First-principles data

According to DFT-PBEsol, the tin antimonide Sn3Sb4 in P6_3/m (at p = 3 GPa) has an a-axis length of 8.721 Å, a cell length c of 5.344 Å, a crystallographic density D_x of 7.956 g/cc, a mean nearest-neighbour (NN) spacing of 3.223 Å and a closest interatomic contact involving tin of 3.221 Å.

At the MACE-MPA-0 (machine-learned potential) level, intermetallic MnFeNi2 in P4/mmm (remark: not the ground state) shows an elastic constant C44 of 134.5 GPa, a Hill-averaged Poisson ratio of 0.252, a speed of sound (longitudinal, polycrystalline) of 6.019 km s⁻¹, a transverse wave speed c_T in a polycrystalline solid of 3.468 km s⁻¹ and a Debye temperature from elastic wave velocities of 506.9 K.

According to DFT (r2SCAN), ordered Zr0.5Ti0.5GeSi in C2 ((001) plane strained biaxially by +3%) has a volume per atom of 17.0 Å3/atom.

According to PET-OMat-S (machine-learned potential), ordered Hf0.25Ti0.75O2 in Cmmm (uniaxially strained by +1.5% along [010]) has a volume per atom of 11.3 Å3/atom.

According to DFT (r2SCAN), ZrMoSiGe in Pmmm (at p = 6 GPa) has a density of states N(E) averaged over approximately E_F ± 0.2 eV of 0.500 states/eV per atom and a Fermi-surface average of v_F of 5.938 10⁵ m/s.

According to HSE06@PBE, a 2D sheet of Bi2Ga2As3Br3 has a calculated band gap of 1.31 eV.

According to DFT (LDA), SnSiO4 in P21/c (-1% uniaxial strain along [100]) has an electron effective mass m* of 0.31 m₀.

At the LAK level, intermetallic Nb6CdIn in Pm-3 shows a calculated band gap of 0.00 eV.

At the vdW-DF-cx level, intermetallic CoCu2 in I4/mmm shows a net spin moment of 0.52 μB/atom.

According to DFT-PBEsol, ordered Sc0.25In0.5Al0.25N in C2/m has a hole effective mass m_h* harmonically averaged over directions of 0.469 m₀.

According to DFT-PBE, ordered Sc0.75Al0.25N in Pm ((010) plane strained biaxially by -2%) has an elastic strain energy of 6.036 meV per atom and an average in-plane stress (tensile positive) of -3.588 GPa.

According to DFT-PBE, the barium strontium titanium oxide Ba2SrTi3O9 in Amm2 has a volume per atom of 13.2 Å3/atom.

According to DFT-PBE, the copper indium scandium oxide Cu2InScO4 in P312 has an electron effective mass m* of 0.61 m₀.

According to PET-OMat-S (machine-learned potential), the cobalt palladium germanide Co3PdGe4 in Pm has a formation energy from the elements of -0.26 eV per atom.

According to HSEsol, Sn2GeSiO8 in Cmm2 has a calculated direct gap E_g,dir of 3.218 eV.

According to DFT (r2SCAN), the cobalt platinum ruthenium silicide CoPt2RuSi4 in Pm has a net spin moment of 0.03 μB/atom.

According to DFT (LDA), intermetallic Fe5Co3Pd2 in P4/mmm (remark: doubtful) has a density of states N(E) averaged over approximately E_F ± 0.2 eV of 0.870 states/eV per atom.

At the DFT (LDA) level, the titanium rhenium silicide TiReSi in P-62m (uniaxially strained by +2% along [0001]) shows a calculated band gap of 0.00 eV.

At the DFT-PBEsol level, MgAlSe2I in P2/m shows an ε(0) of 15.8.

According to DFT-PBE, the titanium tantalum carbide Ti5TaC6 in C2/m has a formation energy from the elements of -0.94 eV per atom.

At the GW (G0W0 from PBE) level, KLi2BN2 in I4/mmm shows a calculated direct gap E_g,dir of 5.849 eV.

At the WC level, the manganese telluride Mn2Te3 in R-3c shows a calculated band gap of 0.00 eV.

At the PET-OMat-S (machine-learned potential) level, Zn3Mn in Pm-3m (remark: not the ground state) shows a lowest Γ-point phonon frequency excluding acoustic modes (imaginary reported as negative) of 156.6 cm^-1.

According to SCAN, a 2D sheet of tin zirconium sulfide SnZrS4 (remark: doubtful: it includes the strain energy of another functional's geometry) has a formation energy from the elements of -1.08 eV per atom.